First-principles data

Task: estimate the HSE06-D3(BJ)//r2SCAN+rVV10 result for the reaction O-H* + GaMe3 → O-GaMe2* + CH4 (first ligand exchange) on hydroxylated monoclinic HfO2(001), with 7.6 bridging OH per nm² (1.06 nm² cell).
Answer: slab LUMO energy relative to vacuum after the reaction step (any gaseous product removed) -1.65 eV

Task: estimate the HSE06-D3(BJ)//r2SCAN+rVV10 result for the etch step (*Si)(*SiH)2Si(OH) + H2O(g) + H2O(g) → (*Si)(*SiH)Si(OH)2 + *SiH2 + H2O(g) (H2O breaking the Si-Si chain bond, with a second H2O as the proton's relay) on Si(110), with one H on each top Si atom (1.25 nm² cell) (remark: its k-points omit Γ, so the gap may be too wide).
Answer: lowest unoccupied energy level of the slab relative to vacuum after the reaction step and removal of any gaseous product -2.96 eV

Q: What does HSE06-D3(BJ)//r2SCAN+rVV10 give for the reaction BH3(g) + Cl* → BH2* + HCl(g) (exchange with a surface group; the two bonds swap partners) at a surface Ge atom next to Si on Cl-covered Si(001)-2×1 (2.36 nm² cell) (remark: its k-points omit Γ, so the gap may be too wide)?
A: The slab LUMO energy relative to vacuum after the reaction step (any gaseous product removed) is -4.34 eV.

Task: estimate the r2SCAN+rVV10 result for the etch step (*Ge)(*GeH)2GeH + H2O(g) → (*Ge)(*GeH)2Ge(OH) + H2(g) (H2O replacing H) on Ge(110), with one H on each top Ge atom (1.36 nm² cell) (remark: its k-points omit Γ, so the gap may be too wide).
Answer: lowest unoccupied energy level of the slab relative to vacuum after the reaction step and removal of any gaseous product -3.01 eV

Q: What does HSE06-D3(BJ)//r2SCAN+rVV10 give for the reaction N-GaMe2* + NH2 → N-GaMe(CH2)* + NH3 (hydrogen abstraction by a radical; following N-H* + GaMe3 → N-GaMe2* + CH4; the grafted Ga is bonded to one N and one NH2 of the surface) on GaN(10-10) passivated with one NH2 group per top-layer Ga and one H atom per top-layer N (lateral cell size 0.99 nm²)?
A: The slab LUMO energy relative to vacuum after the reaction step (any gaseous product removed) is -2.28 eV.

Task: estimate the HSE06-D3(BJ)//r2SCAN+rVV10 result for the reaction N-SiH2(NEt2)* + N → N-SiH2(NEtCHMe)* + NH (hydrogen abstraction by a radical; following N-H* + SiH2(NEt2)2 → N-SiH2(NEt2)* + HNEt2; the grafted Si is bonded to one NH of the surface) on β-Si3N4(0001) with NH2 at 6.0 × 10¹⁴ cm⁻² and NH at 6.0 × 10¹⁴ cm⁻² (lateral cell size 1.50 nm²).
Answer: slab LUMO energy relative to vacuum after the reaction step (any gaseous product removed) -0.91 eV

Task: estimate the HSE06-D3(BJ)//r2SCAN+rVV10 result for the reaction O-SiHMe2* + H → O-SiHMe(CH2)* + H2 (hydrogen abstraction by a radical; following O-H* + SiH2Me2 → O-SiHMe2* + H2; the grafted Si is bonded to one O of the surface) on α-cristobalite SiO2(101) with 4.9 single silanols per nm² (1.63 nm² cell).
Answer: slab LUMO energy relative to vacuum after the reaction step (any gaseous product removed) -2.97 eV

Q: What does HSE06-D3(BJ)//r2SCAN+rVV10 give for the etch step *AlF + *NH + HF(g) + HF(g) → *AlF-F + *NH-H + HF(g) (HF splitting its H-F bond over AlF and NH, with a second HF as the proton's relay) on AlN(10-10) surface with one terminal Al-F bond per top-layer Al and one terminal N-H bond per top-layer N (0.93 nm² slab model)?
A: The lowest unoccupied energy level of the slab relative to vacuum after the reaction step and removal of any gaseous product is -3.05 eV.

Task: estimate the HSE06-D3(BJ)//r2SCAN+rVV10 result for the reaction Si-H* + Si2Cl6 → Si-Si(SiCl3)Cl2* + HCl (ligand exchange on a hydrogen-ended surface; SiCl3 = trichlorosilyl) on 4H-SiC(0001), with one H on each top Si atom (0.98 nm² cell) (remark: on the hexagonally stacked one of this polytype's two terraces).
Answer: slab LUMO energy relative to vacuum after the reaction step (any gaseous product removed) -3.71 eV